[DFT (PBEsol)] clinopyroxene MgGeO3 (space group C2/c), Ni substituting for Mg (site 1 of 2), 1 in 8: ΔE_sub = 4.68 eV
[DFT-LDA] Ag5Pd3Al (space group Imm2) (remark: doubtful: it includes the strain energy of another functional's geometry): formation energy = -0.18 eV/atom
[rSCAN] MgCd2Hg2Se5 (space group I-4m2): direction-averaged hole mass mh (harmonic mean) = 0.185 mₑ
[HSE06 hybrid DFT] MnCu2Al Heusler alloy, silicon-for-aluminum substitution (SiAl), 25% Si substitution: net spin magnetization integrated over the cell = 17.01 μ_B, largest local spin magnetic moment μ_spin = 4.319 μ_B
[MS0] PbGeSi7C (space group Pm) (remark: doubtful: it includes the strain energy of another functional's geometry): formation energy = 0.32 eV/atom
[r2SCAN meta-GGA] Ca3Mg2Al (space group P2/m), neutral magnesium antisite on the aluminum site (MgAl), supercell size: 48 atoms, reference: pure elements: energy of formation = 0.29 eV
[HSE06 hybrid DFT] Ag2In (space group P-6m2), tin-for-indium substitution (SnIn) (site 1 of 3), site fraction 1/16 (remark: doubtful): density of states N(E) averaged over approximately EF ± 0.4 eV = 0.224 states/eV per atom
[HSEsol] FePt3Ga (space group C2/c), (010) surface, 21.7 Å film: density of states N(E) averaged over approximately EF ± 0.2 eV = 0.344 states/eV per atom, spin polarization near EF = -20.07 %, largest local spin magnetic moment μ_spin = 3.674 μ_B
[HSE06 hybrid DFT] ScIn7N8 (space group C2/m), neutral nitrogen monovacancy (VN) (site 1 of 4), supercell size: 32 atoms, reference: pure elements (remark: doubtful: it includes the strain energy of another functional's geometry): energy of formation = 2.34 eV
[HSE06 hybrid DFT] Cu2In2TeS3 (space group C2): average distance from S to its 4 nearest neighbors = 2.426 Å, average distance from Te to its 4 nearest neighbors = 2.671 Å
[r²SCAN+SOC] Y4AlS3 (space group Cmmm), neutral Y interstitial, 32-atom cell, from the pure elements (remark: doubtful: it includes the strain energy of another functional's geometry): energy of formation = 4.49 eV
[TM] MgPb2SnSe4(010) surface (space group C2/m), 10.4 Å thick film: E_vac − E_CBM = 4.09 eV
[r²SCAN+rVV10] BaNiO2 (space group Cmcm), selenium-for-nickel substitution (SeNi), site fraction 1/8: calculated largest eigenvalue gap in the neighborhood of the Fermi level = 0.882 eV, calculated occupied-unoccupied gap = 0.882 eV
[HSE06 hybrid DFT] Pt2NiCuAl6 (space group Cm), manganese-for-platinum substitution (MnPt) (next to 8 Al, 2 Cu and 1 Pt), site fraction 1/6: ΔE_sub = 4.67 eV
[B3PW91] SnGe6Si (space group Amm2), neutral germanium antisite on the silicon site (GeSi), cell size N_atoms = 32: calculated occupied-unoccupied gap = 0.143 eV
[r2SCAN meta-GGA] Ca2Au3Zn4Al (space group P-4m2), neutral zinc monovacancy (VZn) (site 3 of 3), supercell size: 30 atoms, reference: pure elements: energy of formation = 0.76 eV
[MACE-MPA-0 (machine-learned potential)] ScZrSi (space group P4/nmm): bulk modulus B0 = 92 GPa
[SCAN0] In3Ga3PAs5 (space group Cm): calculated largest eigenvalue gap in the neighborhood of the Fermi level = 1.736 eV, calculated occupied-unoccupied gap = 1.736 eV
[HSE06 hybrid DFT] Ga4AlAsSb4(010) surface (space group Cm), 6.4 Å thick film: calculated Eg^dir = 0.977 eV
[DFT (PBEsol)] La9In3C2 (space group P-3m1), neutral carbon monovacancy (VC), supercell size: 28 atoms, reference: pure elements: energy of formation = 0.64 eV
[DFT (PBEsol)] IrPd2Zn5(100) surface (space group I4/mmm), 7.8 Å thick film: work function = 4.56 eV
[r2SCAN meta-GGA] YWN3(010) surface (space group Ama2), 14.5 Å thick film: valence band maximum below the vacuum level = 4.92 eV
[HSE06 hybrid DFT] CdGaSbSe(11-20) surface (space group R3m), 19.4 Å thick film: surface energy = 0.39 J/m2
[r2SCAN meta-GGA] AgSO4 (space group I-4): formation energy = -0.98 eV/atom
[r2SCAN meta-GGA] Ti5Ru6Sb(001) surface (space group Immm), 13.0 Å thick film: average nearest-neighbor distance ⟨dNN⟩ = 2.604 Å, slab thickness d between the centres of the outermost atoms = 11.12 Å, min. internuclear distance = 2.491 Å
[DFT (PBEsol)] VCoGe(100) surface (space group Pnma), 8.9 Å thick film: surface energy = 2.30 J/m2
[MS2] KLi2As (space group R-3m), (11-20) surface, 11.0 Å film: calculated Eg^dir = 0.719 eV
[DFT (PBEsol)] Au3Ag12In (space group P4/mmm), neutral silver monovacancy (VAg) (site 5 of 5), cell size N_atoms = 32: density of states N(E) averaged over approximately EF ± 0.4 eV = 0.278 states/eV per atom
[r2SCAN meta-GGA] Y2RuCo(110) surface (space group Fm-3m), 9.4 Å thick film (remark: doubtful: the reference from which the result counts may be unsound): surface energy = 1.28 J/m2
[MGGAC] La4PSb3 (space group Cmmm): calculated energy gap = 0.00 eV
[r2SCAN meta-GGA] Ba2Pt3, (110) film, about 7 Å thick, with Ni for the outermost Pt: work function = 2.76 eV
[DFT (PBEsol)] Ni3Fe2Pt (space group P1): total magnetic moment per atom = 1.28 μB/atom